crystal; space group; system; functional; remark; highest Γ-point phonon frequency [cm^-1]
Zr4Al2CN; #164; -; r2SCAN; without LO-TO splitting; 571
HfWC; #156; -; PBEsol; without LO-TO splitting; 655
pyrite-type PtAs2; -; -; PBEsol; without LO-TO splitting; 281
ordered In0.5Sc0.5N; #160; -; PBEsol; without LO-TO splitting; 587
B2 VMn; -; -; PBE; without LO-TO splitting; 251
C54 TiSi2; Fddd; -; PBEsol; without LO-TO splitting; 440
AgCu2Ge; #225; -; PET-OMat-S (machine-learned potential); without LO-TO splitting; 165
half-Heusler LuPtSb; -; -; PET-OMat-S (machine-learned potential); without LO-TO splitting; 140
ZrLi; Pm-3m; on the lattice of ZrRu; PBEsol; without LO-TO splitting; 437
AlB2-type VB2; P6/mmm; -; PBEsol; without LO-TO splitting; 945
ZrTaN2; #187; -; r2SCAN; without LO-TO splitting; 658
rock-salt LaP; Fm-3m; -; MACE-MPA-0 (machine-learned potential); without LO-TO splitting; 158